First-principles data

gaseous IrCp(PH3) (name: (cyclopentadienyl)(phosphine)iridium) was studied in ωB97M-V//ωB97X-D3(BJ), where its Ir-centred 5d character of the orbital holding the additional electron in the structurally relaxed anion equals 57 %, its C-centred 2p character of the orbital holding the additional electron in the structurally relaxed anion equals 25 %, its H-centred 1s character of the orbital holding the additional electron in the structurally relaxed anion equals 8 %, its P-centred 3p character of the orbital holding the additional electron in the structurally relaxed anion equals 5 %, its excess-electron MO fraction outside the free atoms' occupied AO shells (optimized anion) equals 5 % and its r<sub>rms</sub> (added-electron orbital, anion at its optimized geometry) equals 1.9 Å.

gaseous Ir(PF3)4 (name: tetrakis(trifluorophosphine)iridium) was studied in ωB97M-V//ωB97X-D3(BJ), where its Ir-centred 5d character of the orbital holding the additional electron in the structurally relaxed anion equals 40 %, its P-centred 3p character of the orbital holding the additional electron in the structurally relaxed anion equals 27 %, its P-centred 3s character of the orbital holding the additional electron in the structurally relaxed anion equals 14 %, its F-centred 2p character of the orbital holding the additional electron in the structurally relaxed anion equals 11 %, its excess-electron MO fraction outside the free atoms' occupied AO shells (optimized anion) equals 7 % and its r<sub>rms</sub> (added-electron orbital, anion at its optimized geometry) equals 1.9 Å.